First-principles data

| crystal | case | theory | remark | ΔV (electrostatic potential averaged over atomic sites, layer 2 − layer 1, counted from the bottom) [mV] | ΔV (electrostatic potential averaged over atomic sites, layer 3 − layer 2, counted from the bottom) [mV] | ΔV (electrostatic potential averaged over atomic sites, layer 4 − layer 3, counted from the bottom) [mV] | ΔV (electrostatic potential averaged over atomic sites, layer 5 − layer 4, counted from the bottom) [mV] |
|---|---|---|---|---|---|---|---|
| a 5-layer stack of WSe2 in AbA CaC BcB CaC AcA stacking | sites lettered from the bottom, anions in capitals | rev-vdW-DF2 | not checked against measurements | 62.0 | 52.1 | -51.3 | -10.8 |